First-principles data

r²SCAN+rVV10 run on RbCeCoSe3 in Cmcm, orthorhombic finished: E_f = -1.43 eV per atom
r2SCAN run on CrRh2Ir in Ama2 finished: E_f = -0.16 eV per atom